Calculated properties

dissociation of adsorbed CH3NCH2O into adsorbed CH3NCH2 and O on Cu(111); r2SCAN+rVV10//rev-vdW-DF2 (remark: the same calculation in rev-vdW-DF2 missed its lab check); activation barrier from the adsorbed reactant: 0.68 eV